DFT results

HSE06 gives Ga3NPAs (010) in Imm2, orthorhombic (film thickness 3.7 Å) a CBM depth below vacuum of 3.72 eV.

WC gives the (100) surface of KNa4I5 in Immm (9.2 Å film) a CBM depth below vacuum of 2.30 eV.

r2SCAN predicts that a (100) film of strontium peroxide (thickness ~10 Å, Se replacing the outermost O atoms) (remark: doubtful: the cell isn't fully relaxed) has a CBM depth below vacuum of 3.63 eV.

PBEsol gives HoNa3Cl6 (010) in P2_1/c, monoclinic (film thickness 7.2 Å) a CBM depth below vacuum of 5.62 eV.

LDA predicts that CaHOF (100) in Pmn2_1, orthorhombic (film thickness 5.3 Å) has a CBM depth below vacuum of 1.80 eV.

PBEsol+D3 gives ordered In0.2Ga0.8As0.8Sb0.2 (010) in Imm2, orthorhombic (film thickness 8.3 Å) a CBM depth below vacuum of 3.84 eV.

HSE06 gives ordered CdS0.5Te0.5 (100) in Pmn2_1, orthorhombic (film thickness 6.5 Å) a CBM depth below vacuum of 3.62 eV.

HISS+SOC gives cesium tribromide (010) in Pnma, orthorhombic (film thickness 9.8 Å) a CBM depth below vacuum of 3.47 eV.

PBEsol predicts that RbBr2Cl (010) in Cm, monoclinic (film thickness 7.7 Å) has a CBM depth below vacuum of 3.91 eV.

r2SCAN predicts that ScAcTeO6 (11-20) in P312, trigonal (film thickness 10.7 Å) has a CBM depth below vacuum of 3.88 eV.

HSEsol gives ordered In0.8Ga0.2P (100) in I-4m2, tetragonal (film thickness 8.2 Å) a CBM depth below vacuum of 3.80 eV.

N12 predicts that Al2BaTe4 (101) in P4/nbm, tetragonal (film thickness 5.2 Å) has a CBM depth below vacuum of 2.64 eV.

MS-PBEl gives AuAgRb2H6 (100) in I4/mmm, tetragonal (film thickness 8.7 Å) a CBM depth below vacuum of 1.80 eV.

r²SCAN+SOC gives BiLuO4 (010) in P2/c, monoclinic (film thickness 10.8 Å) (remark: doubtful: the cells may differ in a second way, such as a distortion that only some of them made, so their differences needn't come from the stated change) a CBM depth below vacuum of 5.99 eV.

r2SCAN gives a sheet of ordered InSe0.5S0.5 a CBM depth below vacuum of 4.33 eV.

AM05 predicts that Bi2Mg2Ba (101) in I4/mmm, tetragonal (film thickness 8.8 Å) has a CBM depth below vacuum of 3.17 eV.

SG4 gives ordered Cd0.4Hg0.4Zn0.2Se (100) in I-4m2, tetragonal (film thickness 8.5 Å) a CBM depth below vacuum of 4.40 eV.

HSEsol gives CuScBaSe3 (010) in P2_1/m, monoclinic (film thickness 6.0 Å) a CBM depth below vacuum of 3.17 eV.

rMGGAC gives the neutral O vacancy (VO) (next to 3 Pd) in a sheet of Pd2GeO6 (27-atom supercell) (remark: doubtful) a CBM depth below vacuum of 7.02 eV.

r²SCAN+rVV10 predicts that Cu2MnMgS4 (100) in I-42m, tetragonal (film thickness 8.0 Å) has a CBM depth below vacuum of 4.87 eV.

HSE06+D3(BJ) gives a sheet of HfCu2Se3 in P2_1/m, monoclinic (2 layers thick) a CBM depth below vacuum of 4.21 eV.

HSEsol predicts that a sheet of chromium selenide bromide in P3m1, trigonal (2 layers thick) (remark: doubtful) has a CBM depth below vacuum of 4.03 eV.

LDA gives the (100) surface of BaAg2SiSe2Te2 in C2 (14.7 Å film) (remark: doubtful: the cells may differ in a second way, such as a distortion that only some of them made, so their differences needn't come from the stated change) a CBM depth below vacuum of 4.18 eV.

r²SCAN+D3(BJ) predicts that a sheet of RhSbSe4 in C2/m (2 layers) has a CBM depth below vacuum of 4.95 eV.

WC predicts that strontium hexafluorogermanate (001) in Fm-3m, cubic (film thickness 12.6 Å) has a CBM depth below vacuum of 2.82 eV.

r2SCAN predicts that Ca2SrO3 (10-10) in P-3m1, trigonal (film thickness 12.0 Å) has a CBM depth below vacuum of 2.18 eV.

PBEsol predicts that SnSr2S3 (001) in C2/c, monoclinic (film thickness 11.9 Å) has a CBM depth below vacuum of 1.78 eV.

PBEsol predicts that a (001) film of CsAuTe (about 14 Å thick, with Na for the outermost Cs) has a CBM depth below vacuum of 3.59 eV.

SOGGA gives a (110) film of ordered GaP0.5As0.5 (thickness ~10 Å, Sb replacing the outermost As atoms) a CBM depth below vacuum of 4.01 eV.

HSE06 predicts that CdBa2B2O6 (100) in C2/m, monoclinic (film thickness 8.5 Å) has a CBM depth below vacuum of 1.02 eV.

PBEsol predicts that IrPTe (001) in P2_13, cubic (film thickness 9.0 Å) has a CBM depth below vacuum of 4.72 eV.

LDA predicts that a sheet of ordered InTe0.5Se0.5 in P-3m1, trigonal (2 layers thick) has a CBM depth below vacuum of 4.83 eV.